{"compound": "baddeleyite-type hafnium oxide", "system": "Zr–vacancy complex (Zr(Hf)–V(O)), -1 charge state, spin-1/2, at the O site with 4 Hf neighbors at an average distance of 2.20 Å, near-C1 symmetry", "method": "HSE06", "N↑ − N↓ summed over all Hf atoms [electrons]": 0.31, "N↑ − N↓ summed over all O atoms [electrons]": 0.27, "N↑ − N↓ summed over all Zr atoms [electrons]": 0.42}